- Ta₆In₃C₄ (tantalum indium carbide) (space group P6̄m2, #187), (0001) slab, slab: large: RPBE adsorption energy of CO by RPBE -0.01 eV